Simulation summary

Compound	Space group	System	Functional	Formation energy [eV/atom]
Sc$_4$Co$_7$Ge	P$\bar{3}$m1, no. 164	-	r2SCAN	-0.36
RbLiCeO$_3$	Cmcm, no. 63	-	r2SCAN	-2.72
Sn$_2$AsTe	R$\bar{3}$m, no. 166	-	r²SCAN+rVV10	-0.16
Na7Bi3Nb4O21	R3	-	r2SCAN	-2.07
InGe$_6$Se$_8$	R$\bar{3}$, no. 148	-	r²SCAN+rVV10	-0.22
CaCo$_2$O$_4$	P2/m, no. 10	-	r²SCAN+rVV10	-1.92
SrB$_2$C$_2$	I4/mcm, no. 140	-	r2SCAN	-0.37
ZrRe3N6	P63/mcm	-	r2SCAN	-0.54
AgZrS$_2$	R3m, no. 160	spin-restricted	r2SCAN	-1.19
Mn15O16	Immm	-	r²SCAN+U	-1.97
Ru5Rh7	P3m1	-	r2SCAN	0.00
In$_2$SbAs	Pna2$_1$, no. 33	-	r²SCAN+rVV10	-0.23
MgTi(BO$_3$)$_2$	R$\bar{3}$, no. 148	-	r2SCAN	-2.92
HgGa$_4$As$_4$Se	R3m, no. 160	-	r²SCAN+rVV10	-0.40
Os$_7$Si$_8$	R3, no. 146	-	r2SCAN	-0.35
Sc$_{17}$Mo$_3$TcO$_{36}$	P1, no. 1	-	r2SCAN	-3.38
BaCaCuGaO3S	P4/nmm	-	HSE06+D3	-2.20
CsCuTiSeS$_2$	Pnma, no. 62	-	r²SCAN+rVV10	-1.28
MgIn2Se4	I-4	-	HSE06	-0.89
Ba2Ta15O32	R-3	-	r²SCANh	-3.03
La$_3$Cu$_5$	Cmcm, no. 63	-	r2SCAN	-0.18
NiCu$_4$Zn	Cmmm, no. 65	-	r2SCAN	-0.06
tin ditelluride	Pnnm, no. 58	-	r²SCAN+rVV10	-0.09
ZrSn$_2$	Cmcm, no. 63	-	HSE06	-0.45